First-principles data

an O vacancy with added 2 H near the interface of monoclinic HfO2(001) on amorphous SiO2, 1.5 Å into the monoclinic HfO2 from interface 1 | TASK (remark: one site in one model; a metastable level in HSE06; the passivant doesn't stay bonded at the defect; its depth differs with its charge; the same calculation in HSE06 missed its lab check) | transition level above valence band of monoclinic HfO2 (+3/+2) 0.71 eV